| Formula | Symmetry | System | Theory | Remark | Result |
|---|---|---|---|---|---|
| rearranged a-Si₃N₄ + F + NH system | - | one impact of a neutral 15 eV Ar atom, 0° incidence, aimed 0.1 Å from the midpoint of the widest opening between the uppermost atoms, line of flight 0.24 Å from a H atom lying 1.7 Å beneath the top and 0.37 Å from a N atom lying 2.5 Å beneath the top, T_slab = 0 K, depths below the topmost host atom (negative above) | r2SCAN molecular dynamics | one trajectory, not a mean; a learned potential made the glass | projectile–nearest-atom separation at 57.1 fs 2.52 Å; projectile–nearest-atom separation at 79.5 fs 2.02 Å; projectile–nearest-atom separation at 117.5 fs 2.24 Å; projectile–nearest-atom separation at 172.4 fs 2.19 Å; projectile–nearest-atom separation at 195 fs 2.50 Å; projectile–nearest-atom separation at 237.7 fs 3.26 Å |
| Mo(110)-(2×1)-O with O in threefold hollows at half-monolayer coverage | - | band of the bend of SH bonded to three Mo (the higher in wavenumber of 2 such; one mode per cell) at the reacting site after the step H2S → SH* + H* (H2S dissociates at a bond to H), slab model with a cell area of 1.1 nm² | r2SCAN+rVV10 | not checked against measurements; the product may have lower forms | infrared band strength per cell for out-of-plane polarisation 7.8 km/mol |
| N_O near the a-Al₂O₃/a-InGa₃Zn₂O₈ interface | - | layer: amorphous Al₂O₃, distance from interface 1: 5.2 Å, bonded atoms: 4 Al | TASK | one site in one model; not converged with the cell's size; the same calculation in HSE06 missed its lab check | spacing of the (q/q−1) and (q+1/q) charge transition levels, U_eff = ε(q/q−1) − ε(q+1/q), at q = 0 0.97 eV |
| amorphous In-Ga-Zn-O (In:Ga:Zn = 5:1:6) | - | 16 O atoms (those within 4 Å of the defect) at an O vacancy with one H 2.7 Å away (charge -1; as H on metal; the missing O was bonded to 1 In, 1 Ga and 1 Zn; the metals nearest to the vacant site are Ga at 1.6 Å, Zn at 1.7 Å, In at 2.3 Å, Zn at 3.2 Å and Zn at 3.7 Å) | r2SCAN | not checked against measurements; a learned potential made the glass; it may ionize in a larger cell; metals trap two of the electrons, and in HSE06 such forms are almost never as stable as charge +1; without the cell's charged background, about 0.2 eV higher per unit of positive charge | average initial-state O 1s core-level binding energy shift relative to the same atoms in the defect-free structure -0.18 eV |
| Si | Fd-3m | interstitial W at the Frank partial of vacancy type, Burgers vector 1/3⟨111⟩, line along ⟨110⟩, fault plane (111), core structure: 5/7 ring, with every atom fourfold, one defect per 15.4 Å of line | HSE06 on r2SCAN geometries | not checked against measurements | most stable charge state at the dislocation core with the Fermi level at mid-gap 0.00 e; equilibrium charge state q in the bulk for EF = E_VBM + Eg/2 0.00 e; (+1/0) transition level above the bulk valence band maximum for the defect in bulk material 0.37 eV |
| In2O3 (Ia-3) with Br on 1.04% of the O sites (4.8×10²⁰ cm⁻³) | - | periodic array of neutral dopants, at the undoped r2SCAN lattice, no spin-orbit coupling | TASK on r2SCAN geometries | not checked against measurements | Fermi level position above the conduction band edge of the undoped host in the rigid-band approximation (RBA) at the same electron count 0.758 eV; rigid-band density of states at the Fermi level of the undoped host at the same electron concentration 1.1e+21 per eV per cm³ |
| clean C54-TiSi₂(001) slab | - | surface Si atom (bonded to 4 Ti and 3 Si, and to N of the adsorbate; 0.1 Å below the adsorbate-free surface's top heavy atom) beside intact adsorbed NH, adsorbed at a surface density of 0.64 × 10¹⁴ per cm² | r2SCAN+rVV10 | the thin slab distorts; the surface is metastable, as it has a lower form | Si-Ti bond length (min) 2.51 Å; longest Si-Ti bond distance 2.92 Å; smallest bonded Si–Si distance 2.58 Å; maximum bond distance r_max(Si–Si) 2.60 Å; silicon–nitrogen bond distance to the adsorbate 1.83 Å |
| Pd_Rh defect 2.3 Å beneath the Al/Rh-terminated (110) surface of RhAl | - | - | BEEF-vdW on rescaled rev-vdW-DF2 geometries | the same calculation in rev-vdW-DF2 missed its lab check on pure metals | ΔE_sub (Pd from Pd(s), Rh to Rh(s)) 0.43 eV; segregation energy relative to the equivalent site 4.3 Å below the surface (negative if this site is favored) -0.23 eV |
| hydrogen interstitial defect in a-Ga-Sn-O, Ga/Sn = 1/1 | - | site-averaged value | DD-PBE0 | a learned potential made the glass; not checked against measurements; in r2SCAN it would probably ionise first at some sites | lowest barrier for a single H hop between metal atoms, charge state -1 1.19 eV |
| reaction of H₃O⁺(aq) with the SiO₂ model cluster Si(OSiH₃)(OH)₂-OH that hydrolyzes the Si–O bond | - | 3 additional explicit water molecules, 1 M etchant, associative mechanism | r2SCAN-D4/SMD//B3LYP-D4 | this method missed its lab check; the change with temperature is unreliable; probably too high, as the hydronium must stay beside the bond | log10 of the Eyring rate constant per bond (s⁻¹) at 80 °C and 1 M etchant 1.4; log10 of the Eyring rate constant per bond (s⁻¹) at 160 °C and 1 M etchant 1.7 |
| CH₄ adsorbed on Si-terminated tetragonal MoSi₂(112) precovered with 6.5 CH₃ per nm² | - | periodic surface cell of 1.24 square nanometres | RPBE//rev-vdW-DF2 | the same calculation in rev-vdW-DF2 missed its lab check on clean surfaces; the surface itself rearranges; the layer has a lower arrangement that the search missed; may include a further rebuilding of the surface | adsorption energy (negative values indicate binding) 0.14 eV; adsorption energy relative to that on the clean surface (positive = destabilized) 0.07 eV |
| amorphous In-Ga-Zn-O (In:Ga:Zn = 3:2:1) | - | Ga atom (neighbours O at 1.80, 1.81, 1.82 and 1.84 Å; nearest metal Zn at 3.01 Å; 3.75 Å from the defect) at an O vacancy (charge +2; the missing O was bonded to 1 In and 2 Ga; nearest metals In at 2.2 Å, Ga at 2.4 Å, Ga at 3.2 Å, In at 3.7 Å and Ga at 3.8 Å) | r2SCAN | such values missed their lab check; a learned potential made the glass | quadrupole interaction constant C_Q of the ⁷¹Ga nucleus -10.4 MHz; η (EFG) 0.75 |
| initially clean Ge(100)-p(2×2) (asymmetric dimers) with 3.1 Br/nm² added | - | recoil ejection of Br from the surface, 3.893 eV Br recoil perpendicular to and away from the surface, outermost site, 1 Br–Ge surface bond, cell area 1.28 nm², 0 K, one run | r2SCAN molecular dynamics | - | maximum restoring force on the Br atom 2.02 eV/Å; vertical rise Δz of Br at maximum force 0.60 Å; polar angle of the outgoing velocity as the Br comes free 20 °; lateral kinetic energy of the Br atom as it clears the surface 0.06 eV; slab KE as Br clears the surface 0.26 eV; largest substrate-atom displacement u_max at the instant the emitted Br gets clear 0.82 Å |
| Ba_Al at the 180° (112̄0) domain wall in wurtzite AlN | - | armchair IDB with a defect of charge -1 per 107 Å² of wall, coherent flat-wall migration | LDA on r2SCAN+rVV10 geometries | not checked against measurements | domain-wall propagation barrier in the absence of the defect, at equal wall area 1.946 eV |
| orthorhombic HfSi₂ | Cmcm | substrate-free layer, 2.43 nm thick, parallel to the (010) plane, 16 atomic planes, both surfaces ending in Si 2.10 Å above the adjacent Hf plane as cut | PBEsol on rescaled r2SCAN geometries | not checked against measurements | energy per atom relative to the bulk crystal at 0 K (excess atoms referenced to diamond-structure Si) 0.144 eV/atom; nominal-area surface energy γ (0 K, excess atoms at the chemical potential of bulk Si in the diamond structure) 1.76 J/m² |
| In_Hf near the a-HfO₂/a-InGa₃Zn₂O₈ interface | - | layer: amorphous HfO₂, distance from interface 1: 1.5 Å, bonded atoms: 5 O | r2SCAN | one site in one model; shallow levels aren't counted | lowest-formation-energy charge state across the whole amorphous InGa₃Zn₂O₈ band gap -1 e |
| bare Pt(111) | - | ordered monolayer of the sulfonic acid C8H18O3S (R-SO3H → RSO3* + ½ H2, R = octyl), 4.28 molecules per nm², 2 per cell | BEEF-vdW on rev-vdW-DF2 geometries | this kind of calculation missed its lab check; such changes were mostly too negative; includes a rearrangement of the surface | coating-induced work function change -1.32 eV |
| amorphous In-Zn-O with In:Zn = 2:1 | - | O atom (neighbours In at 2.07 Å (which has 5 O), In at 2.13 Å (5 O), In at 2.17 Å (5 O), In at 2.42 Å (6 O); 3.99 Å from the defect) at an O vacancy (charge +2; the missing O was bonded to 2 In and 1 Zn; nearest metals Zn at 1.5 Å, In at 2.1 Å, Zn at 2.7 Å, In at 2.9 Å and Zn at 3.1 Å), broadening of 1 eV, energy axis shifted so the ZnO peak matches experiment | r2SCAN with a full core hole | such values missed their lab check; a learned potential made the glass | O K-edge absorption threshold (taken at a cross-section of 0.25 Mb) 531.20 eV; intensity-weighted mean energy of the O K-edge absorption (528–548 eV) 538.38 eV; O K-edge XAS peak position (1st of 2 peaks) 532.4 eV; E_peak (O K-edge XAS, 2nd of 2 peaks) 537.0 eV |
| ordered Hf₀.₅Zr₀.₅O₂ | Pc | gallium-aluminum pair (Ga_Hf–Al_Zr), polar orthorhombic phase, Hf and Zr in alternate (001) planes, charge -1, spin 1/2, about C1 symmetry, nucleus: Hf with 7 O at 2.02 to 2.27 Å, 3.23 Å from the atom with the most spin | HSE06 | this charge is never the stable one; the isotropic part lacks core polarization | isotropic component of the ¹⁷⁷Hf hyperfine tensor -1.74 MHz; dipolar ¹⁷⁷Hf hyperfine coupling constant T (A∥ = a_iso + 2T) -0.04 MHz |
| Si-N cleavage reaction in the SiN_x wet etch by aqueous HF (model cluster Si(NH₂)₃-NH₂) | - | 1 further explicit water, etchant at 1 mol/L, associative path | r2SCAN-D4/SMD//B3LYP-D4 | this method missed its lab check; ωB97M-V's Si-N barriers are far below those from measured etch rates | effective activation Gibbs energy at 25 °C (maximum rise above the lowest preceding minimum, reactants included) 18.4 kJ mol⁻¹; log10 of the Eyring rate constant per bond (s⁻¹) at 25 °C and 1 M etchant 9.6 |
| wurtzite AlN | P63mc | B on Al's site next to Si on Al's site, charge 0, spin 1/2, about C1 symmetry, nucleus: Al with 4 N at 1.88 to 1.95 Å, 3.21 Å from the atom with the most spin | PBEsol on HSE06 geometries | - | aluminum-27 nuclear quadrupole coupling eQV_zz/h -4.12 MHz; ∫(ρ↑ − ρ↓) dV over the atom's Voronoi cell 0.024 electrons |
| gaseous NbBr3 | - | name: niobium tribromide | G0W0@ωB97X-D3(BJ)//ωB97X-D3(BJ) | not checked against measurements | BE of occupied level 7 (levels counted from the highest, degeneracies grouped) 11.8 eV; BE of occupied level 8 (levels counted from the highest, degeneracies grouped) 12.4 eV; BE of occupied level 9 (levels counted from the highest, degeneracies grouped) 12.6 eV; BE of occupied level 10 (levels counted from the highest, degeneracies grouped) 13.1 eV; BE of occupied level 11 (levels counted from the highest, degeneracies grouped) 23.9 eV; BE of occupied level 12 (levels counted from the highest, degeneracies grouped) 24.4 eV |
| aluminum replacing Hf at the (1̄11) twin boundary in monoclinic HfO₂ | - | most stable site, charge -1, one solute atom per 1.32 nm² | r2SCAN | no finite-size charge correction; the two grains differ in potential | shortest Al-O distance from the solute 1.80 Å; Bader charge of solute Al 2.58 e; Voronoi volume VV of solute Al 9.0 Å³ |
| SiHF₃ on Si-terminated HfSi(210) (b < c < a setting) | - | - | detailed balance with unit sticking on optB88-vdW//rev-vdW-DF2 | the same calculation in rev-vdW-DF2 missed its lab check on binding energies; some starts fell apart, so it may be short-lived | log10(kd/s⁻¹) for desorption at 200 °C 6.3; log10(kd/s⁻¹) for desorption at 300 °C 8.1; log10(kd/s⁻¹) for desorption at 400 °C 9.3 |